compound	space group	case	theory	remark	result
Hf2VPt	P4/mmm	(110) surface, 6.9 Å film	BLYP	doubtful: it includes the strain energy of another functional's geometry	surface energy per unit area 1.5 J m-2
BaMoF6	R-3m	(11-20) surface, film thickness 3.7 Å	BEEF-vdW	doubtful: it includes the strain energy of another functional's geometry	surface energy per unit area 0.2 J m-2
ScInN2	Pmmm	neutral N vacancy defect (next to 6 In), relative to the pure elements, supercell of 24 atoms	MACE-MPA-0 (machine-learned potential)	-	formation enthalpy 0.9 eV
Y2Pd4Sn	R-3m	(10-11) surface, 11.6 Å film	DFT (r2SCAN)	-	surface energy per unit area 1.3 J m-2